{"compound": "reaction Ti(N(CH3)2)2(NH3)Cl2* → Ti(N(CH3)2)2(NH2)Cl2* + H* on N/Ti-terminated TiN(100)", "method": "rev-vdW-DF2", "remark": "this method missed its lab check", "activation energy from the adsorbed reactant [eV]": 1.33}
{"compound": "lithium aluminide", "space_group": "Fd-3m", "system": "v_Li-N_i pair, in a hole beside the vacant site", "method": "PBEsol + defect scattering theory", "remark": "not checked against measurements; less reliable, as a host atom has left its site", "dilute-limit defect resistivity per at.% [μΩ cm per at.%]": 48.5}
{"compound": "cadmium telluride", "space_group": "F-43m", "system": "interstitial Cu at the Te core of the Frank partial of interstitial type, Burgers vector b = 1/3⟨111⟩, dislocation line ∥ ⟨110⟩, stacking fault plane (111), most stable core found, defect spacing along the line 18.5 Å", "method": "HSE06 on r2SCAN geometries", "remark": "not checked against measurements; includes the potential of a charged line, which depends on the cell", "+1/-1 charge-state transition energy at the dislocation core, referenced to the bulk valence band edge [eV]": 1.02}
{"compound": "ordered Mg0.125Zn0.875Se", "space_group": "F-43m", "system": "Cr_Mg center, alloy with an ordered atomic arrangement", "method": "HSE06", "nearest-neighbour Cr–Se distance, charge state +1 [Å]": 2.43, "Cr displacement from the ideal lattice site, charge state +1 [Å]": 0.08, "nearest-neighbour Cr–Se distance, charge state 0 [Å]": 2.46, "Cr displacement from the ideal lattice site, charge state 0 [Å]": 0.01, "nearest-neighbour Cr–Se distance, charge state -1 [Å]": 2.52, "Cr displacement from the ideal lattice site, charge state -1 [Å]": 0.01}